Computed values

Q: What does PBEsol+U give for CsRbMnHgF6 (#216) (remark: doubtful: the cell and its end members may not have kept one structure)?
A: The energy of mixing from Rb2MnHgF6 and Cs2MnHgF6 in the Fm-3m structure is -53.21 meV/atom.